Computed values

According to PBE, KYAl2Sb2 (Pmm2) (at 3 GPa) (remark: doubtful) has a c lattice constant of 9.439 Å.